Computed values

| crystal | symmetry | functional | result | measured |
|---|---|---|---|---|
| CuCdCl4·4H2O | #2 | r2SCAN+rVV10 | density 2.93 g/cm³; energy above competing phases -12 meV/atom; cohesive energy 3.36 eV/atom | - |
| HgAuCs | #129 | r2SCAN | density 8.28 g/cm³; cohesive energy 1.82 eV/atom | - |
| NiAs-type manganese monoantimonide | - | PBE | density 7.22 g/cm³; energy above competing phases 6 meV/atom; cohesive energy 3.30 eV/atom; states at Fermi level 0.56 per eV per atom | density 6.9 g/cm³ (hexagonal, 298 K) |
| Os | P63/mmc | r2SCAN | density 22.54 g/cm³; cohesive energy 8.12 eV/atom; states at Fermi level 0.581 per eV per atom | density 22.48 g/cm³ (hcp, 293 K), cohesive energy 791 kJ/mol (atomisation enthalpy) |
| magnesium selenite (MgSeO3) | #198 | PBE | density 4.03 g/cm³; cohesive energy 4.25 eV/atom | - |
| NbIBr3 | #9 | r2SCAN+D4 | density 4.92 g/cm³; energy above competing phases 72 meV/atom | - |
| CrGdS3 | #62 | PBE | density 5.54 g/cm³; energy above competing phases 14 meV/atom; cohesive energy 4.80 eV/atom | CrGdS3 (monoclinic, P21/c): density 5.29 g/cm³ (X-ray density) |
| NiHf | #227 | r2SCAN | density 13.20 g/cm³; cohesive energy 5.59 eV/atom | - |
| AsSeI | #14 | r2SCAN+D4 | density 5.03 g/cm³; energy above competing phases -17 meV/atom | - |
| MnSnO4 | I41md | r2SCAN | density 6.17 g/cm³; energy above competing phases 66 meV/atom; cohesive energy 4.85 eV/atom | - |
| CrCu2KCl6 | #148 | PBE | density 2.76 g/cm³; energy above competing phases 20 meV/atom; cohesive energy 3.11 eV/atom | - |
| FeNa4O3 | #9 | r2SCAN | density 2.72 g/cm³; energy above competing phases 81 meV/atom; cohesive energy 3.59 eV/atom | density 2.75 g/cm³ (single crystal) |
| PdH | Fm-3m | r2SCAN | density 10.28 g/cm³; energy above competing phases 51 meV/atom; states at Fermi level 0.23 per eV per atom | - |
| LuDyS2 | #123 | r2SCAN | density 8.27 g/cm³; energy above competing phases 11 meV/atom; states at Fermi level 0.40 per eV per atom | - |
| YPt2 | Fd-3m | r2SCAN | density 14.23 g/cm³; cohesive energy 6.33 eV/atom; states at Fermi level 0.45 per eV per atom | - |
| Zn4Pd2Ni2La3 | #71 | r2SCAN | density 7.84 g/cm³; energy above competing phases 29 meV/atom; cohesive energy 3.73 eV/atom; states at Fermi level 0.53 per eV per atom | - |
| NbIrSr2O6 | #155 | r2SCAN | density 7.27 g/cm³; cohesive energy 6.00 eV/atom | - |
| AgLiF4 | #12 | r2SCAN | density 4.32 g/cm³; energy above competing phases 10 meV/atom; cohesive energy 3.21 eV/atom | - |
| bismuth thiochloride (BiSCl) | #156 | r2SCAN+D4 | density 5.38 g/cm³ | BiSCl (Pnma): density 6.04 g/cm³ (298 K, X-ray) |
| BiPtLiNa | #216 | r2SCAN | density 9.46 g/cm³; cohesive energy 3.07 eV/atom; states at Fermi level 0.339 per eV per atom | - |
| sodium hexafluorotantalate (NaTaF6) | #225 | r2SCAN | density 3.62 g/cm³; energy above competing phases -67 meV/atom; cohesive energy 5.26 eV/atom | - |
| pentalithium aluminate (Li5AlO4) | #115 | PBEsol | density 2.25 g/cm³ | Li5AlO4 (phase not stated): density 2.22 g/cm³ |
| PtTl2F6 | #164 | PBE | density 7.34 g/cm³; energy above competing phases -109 meV/atom; cohesive energy 3.51 eV/atom | - |
| P2O2F4 | #11 | PBE+D3 | density 2.13 g/cm³ | - |
| FeTeI | #31 | r2SCAN+rVV10 | density 5.13 g/cm³; energy above competing phases 129 meV/atom; cohesive energy 3.06 eV/atom | - |
| Heusler MnNi2Sb | - | PBE | density 8.76 g/cm³; energy above competing phases 115 meV/atom; cohesive energy 4.12 eV/atom; states at Fermi level 0.59 per eV per atom | - |
| FeCl2·2H2O | #71 | r2SCAN+U+rVV10 | density 2.54 g/cm³; energy above competing phases 19 meV/atom | FeCl2(H2O)2 (C2/m): density 2.358 g/cm³ |
| TiCaBaGeO6 | #160 | r2SCAN | density 5.62 g/cm³; energy above competing phases 83 meV/atom; cohesive energy 5.86 eV/atom | - |
| Sm6O10 | #12 | r2SCAN | density 7.62 g/cm³; energy above competing phases 41 meV/atom | - |
| Al2NiMn2 | #139 | r2SCAN | density 5.82 g/cm³; cohesive energy 4.04 eV/atom; states at Fermi level 0.52 per eV per atom | - |
| Cu3KCl4 | #121 | r2SCAN+rVV10 | density 3.74 g/cm³; energy above competing phases 93 meV/atom; cohesive energy 3.28 eV/atom | - |
| VCrAlO7 | #1 | r2SCAN+U | density 2.26 g/cm³; energy above competing phases 65 meV/atom | - |